## HfSn2 (space group Cmcm, no. 63), under +4.5% shear between [001] and [010]
DFT (LDA) results
DOS within ~0.2 eV of E_F: 0.390 states/eV per atom

## As4S3Te3, sheet, +3% biaxial strain in its plane
HSE06@PBE results
calculated band gap: 1.17 eV

## PdNi2Si6 (space group I4/mmm, no. 139)
DFT (LDA) results
DOS within ~0.2 eV of E_F: 0.316 states/eV per atom

## VZn5Ag2 (space group I4/mmm, no. 139)
DFT-r2SCAN results
mean atomic volume: 14.8 A^3/atom

## Os2Sb2TeS (space group P-1, no. 2), ε_[010] = -3.6%, uniaxial
DFT-PBEsol results
harmonic mean of the directional hole effective masses: 0.647 m₀
energy difference ΔE with respect to the unstrained lattice: 17.97 meV per atom
uniaxial tensile stress (negative in compression): -7.888 GPa

## Rb2UO4 (space group I4/mmm, no. 139)
TASK results
harmonic mean of the directional hole effective masses: 2.791 m₀

## Ba2LaNbO6 (space group C2/m, no. 12)
mBJ results
calculated minimum direct band gap: 4.132 eV

## Ga4AlBAs6 (space group P3m1, no. 156)
SCAN results
mean atomic volume: 21.3 A^3/atom

## ZrPd2Sb (space group P6_3/mmc, no. 194)
r2SCAN+rVV10 results
calculated band gap: 0.00 eV

## Fe7Co (space group I4/mmm, no. 139)
SevenNet-0 (machine-learned potential) results
mean atomic volume: 11.4 A^3/atom

## AsCl5 (space group C2/m, no. 12), 1 GPa
HSE06+D3 results
calculated minimum direct band gap: 2.354 eV

## CoNi7B4 (space group Amm2, no. 38)
SevenNet-0 (machine-learned potential) results
mean atomic volume: 8.8 A^3/atom